First-principles data

Crystal & System & Theory & Sc Hirshfeld charge [e] & Least positive Hirshfeld charge on one cyclopentadienyl ligand [e] & Most positive Hirshfeld charge on one cyclopentadienyl ligand [e] & net Hirshfeld charge on the hydrosulfide ligand [e] & Hirshfeld spin on Sc & Lowest Hirshfeld spin population on one cyclopentadienyl ligand \\
\hline
gaseous ScCp2(SH)⁺ & doublet, cation of: bis(cyclopentadienyl)(sulfanyl)scandium & ωB97X-D3(BJ) & 0.47 & 0.14 & 0.23 & 0.16 & 0.00 & 0.05 \\